Crystal	Case	Method	Remark	Result
hydroxylated rutile SnO₂(110) with 4.7 terminal OH and 4.7 bridging OH per nm²	reaction O-Sn(iPr)(NMe2)2* + H2O → O-Sn(iPr)(NMe2)(OH)* + HNMe2 (co-reactant's ligand exchange; following O-H* + Sn(iPr)(NMe2)3 → O-Sn(iPr)(NMe2)2* + HNMe2; the grafted Sn is bonded to one O of the surface), periodic surface cell, 1.29 nm²	r2SCAN+rVV10	sensitive to the slab's thickness	QTAIM (Bader) charge of the reacting Sn atom at the transition state 2.05 e; QTAIM (Bader) charge of the reacting N atom at the transition state -1.21 e; QTAIM (Bader) charge of the reacting O atom at the transition state -1.23 e; QTAIM (Bader) charge of the reacting H atom at the transition state 0.56 e
hydroxylated β-Ga2O3(010), with 5.8 terminal OH and 5.8 bridging OH per nm²	reaction O-SnBr3* + H2O → O-SnBr2(OH)* + HBr (co-reactant's ligand exchange; following O-H* + SnBr4 → O-SnBr3* + HBr; the grafted Sn is bonded to one O and two OH of the surface), 1.37 nm² cell	r2SCAN+rVV10	the saddle covers only part of the step	QTAIM (Bader) charge of the reacting Sn atom at the transition state 2.30 e; QTAIM (Bader) charge of the reacting Br atom at the transition state -0.68 e; QTAIM (Bader) charge of the reacting O atom at the transition state -1.20 e; QTAIM (Bader) charge of the reacting H atom at the transition state 0.62 e